GeSiO4 (space group C2221), +2% uniaxial strain along [001] by PET-OMat-S (machine-learned potential) -> energy difference ΔE with respect to the unstrained lattice 0.753 meV/atom, σ_uniaxial (tensile > 0) 0.829 GPa
Sb2SeTe2 (space group R3m), +2% strain applied along the [11-20] axis by vdW-DF-cx -> energy difference ΔE with respect to the unstrained lattice 1.924 meV/atom, σ_uniaxial (tensile > 0) 1.040 GPa
ordered Ge0.375Si0.625 (space group Cmm2), -0.8% strain applied along the [010] axis by GGA-PBEsol -> energy difference ΔE with respect to the unstrained lattice 0.629 meV/atom, σ_uniaxial (tensile > 0) -1.182 GPa
Zn2SnSiO6 (space group R3), (0001)-plane biaxial strain: +3%, cell clamped out of plane by MACE-MPA-0+D3(BJ) (machine-learned potential) -> energy difference ΔE with respect to the unstrained lattice 24.49 meV/atom, ⟨σ∥⟩ (tension positive) 11.63 GPa
CoZnO3 (space group R-3), -1% strain applied along the [0001] axis by MACE-MPA-0 (machine-learned potential) -> energy difference ΔE with respect to the unstrained lattice 0.505 meV/atom, σ_uniaxial (tensile > 0) -1.697 GPa
α-LiAlO2, +1.2% equibiaxial strain in (0001) by GGA-PBEsol -> energy difference ΔE with respect to the unstrained lattice 3.173 meV/atom, ⟨σ∥⟩ (tension positive) 5.646 GPa
Mg3FeSi2O8 (space group Pmc2_1), uniaxial strain ∥ [010]: +2.25%, transverse dimensions constant by r²SCAN (remark: doubtful) -> energy difference ΔE with respect to the unstrained lattice 4.701 meV/atom
Ge5Si9 (space group Imm2), +3.38% shear deformation between [100] and [001] by GGA-PBEsol -> energy difference ΔE with respect to the unstrained lattice 5.195 meV/atom, shear stress σs 2.351 GPa
Zn6SeTe5 (space group P3m1), -1% strain applied along the [1-100] axis by PET-OMAD-S+D3(BJ) (machine-learned potential) -> energy difference ΔE with respect to the unstrained lattice 0.544 meV/atom, σ_uniaxial (tensile > 0) -0.664 GPa
Y2ScInN4 (space group Cm), -1% equibiaxial strain in (001) by GGA-PBEsol -> energy difference ΔE with respect to the unstrained lattice 2.948 meV/atom, ⟨σ∥⟩ (tension positive) -3.682 GPa
NbS2, atomically thin sheet, in-plane uniaxial ε = +1.5%, ⊥ shortest lattice translation by PET-OMAD-S (machine-learned potential) -> energy difference ΔE with respect to the unstrained lattice 1.757 meV/atom, uniaxial membrane stress (negative in compression) 1.108 N/m
HfSiO4 (space group Ima2), uniaxial strain ∥ [100]: +1%, transverse dimensions constant by SevenNet-0 (machine-learned potential) -> energy difference ΔE with respect to the unstrained lattice 0.793 meV/atom, σ_uniaxial (tensile > 0) 0.997 GPa